Crystal & System & Method & Remark & ΔBE(Zn 2p) relative to the Zn mean in the defect-free film [eV] \\
\hline
InGaZnO4 in the amorphous state & Zn atom (neighbours O at 1.92, 1.94, 2.01 and 2.04 Å; nearest metal Ga at 3.24 Å; 2.35 Å from the defect) at an O vacancy (charge +2; the missing O was bonded to 1 In, 1 Ga and 2 Zn; nearest metals Zn at 2.2 Å, Zn at 2.4 Å, In at 2.4 Å, Ga at 3.0 Å and In at 3.6 Å) & r2SCAN ΔSCF & not checked against measurements; a learned potential made the glass; includes a lasting rearrangement of the glass; without the cell's charged background, about 0.2 eV higher per unit of positive charge & -0.35 \\